DFT-PBEsol gives an adsorbed Mo monomer on Pt(111) stretched biaxially by 3% a shortest distance to an Pt atom at the transition state of the lowest-barrier hop of 2.30 Å, a Δz from the clean surface's topmost atom, at the saddle point of the hop with the lowest activation energy of 1.46 Å, a q_Bader at the saddle point of the easiest hop of 0.97 e and an abs(μ_spin) on the adatom (Hirshfeld, easiest-hop saddle) of 0.00 μ_B.